Computed values

Calculations on tetragonal Pt2 Se4 Zr1 in I4<sub>1</sub>/a with r2SCAN+rVV10 yield a bulk modulus of 111 GPa.

Calculations on monoclinic Ir2 O8 Sr3 in P2<sub>1</sub>/m with r2SCAN yield a bulk modulus of 88 GPa.

Calculations on CaNi2Si2 in I4/mmm with r2SCAN yield a bulk modulus of 114 GPa.

Calculations on TiCo4Be3 in Im-3m with r2SCAN yield a bulk modulus of 206 GPa.

Calculations on cubic Be1 Ge1 Li2 in F-43m with r2SCAN+rVV10 yield a bulk modulus of 63 GPa.

Calculations on HfGe in Pnma with r2SCAN yield a bulk modulus of 137 GPa.

Calculations on orthorhombic Cr1 Fe2 Li1 O8 V2 in C222<sub>1</sub> with r2SCAN+U yield a bulk modulus of 180 GPa.

With r2SCAN+U, we obtain for Cu3TiTa3O11 in Cc a bulk modulus of 211 GPa.

Calculations on Na2CuAsS4 in C2 with r2SCAN yield a bulk modulus of 32 GPa.

With r2SCAN+rVV10, we obtain for orthorhombic As8 Ga5 In1 Li2 Zn2 in Pmm2 a bulk modulus of 69 GPa.

Calculations on orthorhombic Ga1 Hf3 N1 in Cmcm with PBEsol yield a bulk modulus of 170 GPa.

Calculations on trigonal Al2 C2 Hf3 Ta1 in P3m1 with r2SCAN yield a bulk modulus of 159 GPa.

Calculations on cubic Ca1 N2 Sn1 in Fd-3m with r2SCAN yield a bulk modulus of 159 GPa.

Calculations on MgBe5As2Se3 in Imm2 with r2SCAN+rVV10 yield a bulk modulus of 76 GPa.

Calculations on ScCuGe in P-62m with r2SCAN yield a bulk modulus of 114 GPa.

Calculations on NbVO2 in R-3m with r2SCAN yield a bulk modulus of 223 GPa.